crystal & symmetry & theory & remark & result \\
\hline
anion-initiated Al3GaP4 on GaP under +1.4% strain & - & VASP (LAK) & positive if it keeps its carrier in the second material & valence band discontinuity 0.490 eV; conduction band offset (CBO) -0.221 eV \\
LiMg6Zn2ScO10 & C2/m & r²SCAN & - & ΔHf -2.73 eV atom⁻¹ \\
LiAlGeO4 & Imma & r²SCAN & - & magnetization M 0.00 μB/atom \\
HfO2: polar orthorhombic HfO2 with 1 O and 2 Ti added, and 2 Hf removed, in charge state −2, structure 9d5b8e & - & our DFT code (PBEsol) & - & E − E_initial -0.21 eV \\